DFT results

Task: estimate the r2SCAN+rVV10//rev-vdW-DF2 result for the reaction Rh(C2H5)(PF3)2* + H* → Rh(PF3)2* + C2H6* on the Al/Rh-terminated RhAl(110) surface (remark: this method puts whole depositions too far uphill).
Answer: ΔE_rxn (species adsorbed separately) -0.66 eV

Task: estimate the HSE06-D3(BJ)//r2SCAN+rVV10 result for the reaction O-[C3H9Si]* + Hf(NMe2)4 → O-Hf(NMe2)3* + [C3H9Si]NMe2 (Hf(NMe2)4 = tetrakis(dimethylamido)hafnium) at a full inhibitor layer of (dimethylamino)trimethylsilane (bound by SiMe3(NMe2) + H* → SiC3H9* + C2H7N; 2.7 per nm²), less one molecule per cell, on amorphous MoO3 with 4.1 OH per nm² (a model of molybdenum's native oxide) (1.46 nm² cell) (remark: not checked against measurements; a structure isn't fully relaxed; its electronic state is in doubt; may be too low, as electrons probably enter the slab's coarsely sampled conduction band; one patch of a glass that a learned potential made).
Answer: ΔE_rxn (separated reactants → separated products) -0.10 eV

Q: What does rev-vdW-DF2 give for the reaction EtCpH* → (EtCp)* + H* on Al/Ir-terminated IrAl(110) (EtCpH: 1-ethylcyclopentadiene) (remark: not checked against measurements)?
A: The ΔE_rxn (species adsorbed separately) is 0.01 eV.

Q: What does optB88-vdW//rev-vdW-DF2 give for the bond scission of adsorbed CH3CH2CH2C that gives CH3CH2CHC* and H* on cobalt (0001) (remark: not checked against measurements)?
A: The ΔE_rxn (species adsorbed separately) is 0.05 eV.

Task: estimate the r2SCAN+rVV10 result for the etch step *MoOCl2 + *Cl → MoOCl3(g) (the Mo is an adatom, and takes Cl from the terrace) on Mo(110) with 0.9 Cl/nm² on the terrace (lateral cell area of 1.12 nm²) (remark: not checked against measurements; a structure isn't fully relaxed).
Answer: E(adsorbed product, lowest form found) − E(reactant state) 0.59 eV

Task: estimate the optB88-vdW//r2SCAN+rVV10 result for the reaction [C3H8N]* + Hf(NMe2)4 → NMe2* + [C3H8N]Hf(NMe2)3* (Hf(NMe2)4 = tetrakis(dimethylamido)hafnium) at a full inhibitor layer of trimethylamine (bound by NMe3 → C3H8N* + ½ H2; 3.4 per nm²), less one molecule per cell, on bare (110) face of tungsten (lateral cell area: 1.48 nm²) (remark: not checked against measurements).
Answer: E(adsorbed products) − E(separated reactants) -0.08 eV

Task: estimate the rev-vdW-DF2 result for Al(N(CH3)2)3Cl* → Al(N(CH3)2)3* + Cl* on the Al-terminated Al3Ta(110) surface (remark: this method puts whole depositions too far uphill).
Answer: ΔE_rxn (species adsorbed separately) -0.28 eV

Q: What does HSE06-D3(BJ)//r2SCAN+rVV10 give for the reaction Ga(C2H5)3(g) → Ga(C2H5)2* + C2H5* (dissociative adsorption) at the two atoms of one dimer (bare Si and bare Si) on Cl/Si(001)-(2×1), Cl-covered everywhere but the reaction site (2.36 nm² slab cell) (remark: not checked against measurements)?
A: The product energy referenced to the separated reactants is -3.12 eV.

Q: What does PBE0-D3(BJ) on r2SCAN+rVV10 geometries give for the reaction Mg-O + HF → Mg-F + H-O of one molecule with one Mg-O bond in MgSiO3 in non-crystalline form (at one 3.05 Å bond picked as typical, with the attacked Mg bonded to 5 O, and the leaving O to 2 Si at angles of 77° and 149° to the bond) (remark: the same calculation in r2SCAN+rVV10 missed its lab check on reaction energies; a learned potential made the glass; other bonds change too; the search is unsure in glasses with a metal; the attacked bond doesn't fully break; counted from a lower form of the glass)?
A: The reaction energy ΔE referenced to the isolated molecule and the bare glass, negative if favorable is 0.41 eV.

Task: estimate the RPBE//rev-vdW-DF2 result for Ti(NH2)F* dissociation into TiF* and NH2* on the N/Ti-terminated TiN(100) surface (remark: this method puts whole depositions too far uphill).
Answer: ΔE_rxn (species adsorbed separately) 1.61 eV

Task: estimate the rev-vdW-DF2 result for the bond scission of adsorbed CHCH2CHC that gives CCH2CHC* and H* on ruthenium (0001) (remark: not checked against measurements).
Answer: ΔE_rxn (species adsorbed separately) -0.46 eV

Q: What does r2SCAN+rVV10 give for the etch step *NbCl + *Cl → NbCl2(g) (the Nb is an adatom, and takes Cl from the terrace) on Nb(110) with 3.3 Cl per nm² on its terrace (1.23 nm² cell) (remark: not checked against measurements; the open-shell product is less sure)?
A: The E_rxn to the isolated products is 5.36 eV, the energy change on desorption of the gaseous product is 5.08 eV and the negative of the adsorption energy of the gaseous product in its most stable adsorbed form found is 5.25 eV.

Q: What does optB88-vdW//rev-vdW-DF2 give for the reaction cyclo[CH(SiH3)CHCHCHCH]* → (Cp)* + SiH3* on Si-terminated C54-TiSi2(111) (remark: not checked against measurements; the surface itself rearranges)?
A: The ΔE_rxn (species adsorbed separately) is -0.51 eV.

Q: What does r2SCAN+rVV10//rev-vdW-DF2 give for the dissociation step CH2CCC(ad) → CH2C(ad) + C2(ad) on Ni/Si-terminated NiSi(111) precovered with 13.0 × 10¹⁴ Si atoms/cm² (simulation cell of 1.16 nm² in the surface plane) (remark: not checked against measurements; the surface itself rearranges)?
A: The ΔE_rxn (species adsorbed separately) is 0.24 eV.

Task: estimate the RPBE//rev-vdW-DF2 result for the reaction Rh(Me-amd)(CO)* → Rh(Me-amd)* + CO* on Rh(111) (Me-amd: N,N'-dimethylacetamidinate) (remark: this method puts whole depositions too far uphill).
Answer: ΔE_rxn (species adsorbed separately) 0.67 eV

Task: estimate the rev-vdW-DF2//r2SCAN+rVV10 result for the reaction OH* + MeSO3H → O3SMe* + H2O (surface group's replacement) on hydroxylated wurtzite ZnO(0001) (5.6 bridging OH nm⁻²) (1.08 nm² slab cell) (remark: not checked against measurements; the polar slab has an unscreened field).
Answer: E(separated products, best site found) − E(separated reactants) -1.52 eV

Q: What does optB88-vdW//r2SCAN+rVV10 give for the reaction OH* + pyrrole → NC4H4* + H2O on methylated amorphous SiO2 as a model for SiOCH, with 2.8 Si–CH3 nm⁻² and 1.4 OH nm⁻² (lateral cell area: 1.45 nm²) (remark: not checked against measurements; one patch of a glass that a learned potential made; the slab may have a lower form)?
A: The E(adsorbed products) − E(separated reactants) is -0.11 eV, the ΔE_rxn (separated reactants → separated products) is 0.28 eV and the gaseous product desorption energy is 0.40 eV.

Task: estimate the r2SCAN+rVV10//rev-vdW-DF2 result for the reaction Ta((CH3)3CN)N* → Ta((CH3)3CN)* + N* on N-terminated ε-TaN(10-11) (remark: this method puts whole depositions too far uphill).
Answer: ΔE_rxn (species adsorbed separately) 0.90 eV

Q: What does rev-vdW-DF2 give for cyclo[CH(CH2CH3)CH2CH2CH2CH2]* + * → cyclo[C(CH2CH3)CH2CH2CH2CH2]* + H* on CoAl(110) (Al/Co-terminated) (remark: not checked against measurements)?
A: The ΔE_rxn (species adsorbed separately) is 0.35 eV.

Q: What does r2SCAN+rVV10 give for the reaction Cl* + H* → HCl(g) (recombinative desorption) at the two atoms of one dimer (Si-Cl and Ge-H) on otherwise clean Si0.5Ge0.5(001)-2×1, strained to the lattice of Si (−2.0%) (2.36 nm² cell) (remark: not checked against measurements; one random arrangement of the alloy)?
A: The energy of reaction to the separated products is 2.50 eV, the E_rxn, adsorbed final state, no desorption is 2.36 eV and the ΔE_des of the gaseous product is 0.14 eV.

Task: estimate the rev-vdW-DF2 on r2SCAN+rVV10 geometries result for the reaction Si-CH3 + HCl → Si-Cl + CH4 of one molecule with one Si-CH3 bond in organosilicate glass (SiCOH) with two methyl groups to three Si (modelled as Si27C18O45H54) (mean over 3 typical bonds) (remark: the same calculation in r2SCAN+rVV10 missed its lab check on reaction energies; the glass is a bond-switching model).
Answer: reaction energy ΔE (from the isolated molecule and bare glass, byproduct released as gas, negative if favorable) -1.00 eV

Q: What does optB88-vdW//rev-vdW-DF2 give for dissociation of cyclo[CH2CH2CH2CH2CH2]* into cyclo[CH2CH2CH2CH2CH]* and H* on the Al-terminated (001) slab of θ-CuAl2 (remark: not checked against measurements)?
A: The ΔE_rxn (species adsorbed separately) is 0.20 eV.

Q: What does r2SCAN+rVV10 give for the reaction Hf(OiPr)4 → Hf(OiPr)3* + OiPr* (Hf(OiPr)4 = tetraisopropoxohafnium) on amorphous Al2O3 with 7.2 OH per nm² (2.22 nm² cell) (remark: not checked against measurements; one patch of a glass that a learned potential made; other bonds change too; the slab has a lower form)?
A: The E(adsorbed products) − E(separated reactants) is -2.99 eV.

Task: estimate the RPBE//rev-vdW-DF2 result for the reaction Ni(EtCp)2* → Ni(EtCp)* + (EtCp)* on Si-terminated NiSi2(111) (remark: this method puts whole depositions too far uphill).
Answer: ΔE_rxn (species adsorbed separately) -1.41 eV